DFT results

## Mo(NH)(CO)4 adsorbed on Mo/N-terminated β-Mo2N(001)
rev-vdW-DF2 results
remark: some starts fell apart, so it may be short-lived
d_max(C-O) within the adsorbate: 1.34 Å
intramolecular Mo–N bond length of the adsorbed species: 2.12 Å